Calculated properties

compound & space group & theory & result \\
\hline
Ti2Ag & I4/mmm & OFR2 & electronic DOS in a window of about ±0.2 eV centered on the Fermi energy 0.642 states/eV per atom; ⟨vF⟩ 3.532 10⁵ m/s \\
ZrAgSn & F-43m & rev-vdW-DF2 & electronic DOS in a window of about ±0.2 eV centered on the Fermi energy 0.671 states/eV per atom; ⟨vF⟩ 4.290 10⁵ m/s \\
HfPd & Cmcm & AM05 & electronic DOS in a window of about ±0.2 eV centered on the Fermi energy 0.675 states/eV per atom; ⟨vF⟩ 3.064 10⁵ m/s \\
MgLa3Y2 & P4/mmm & DFT (PBEsol) & electronic DOS in a window of about ±0.2 eV centered on the Fermi energy 1.424 states/eV per atom \\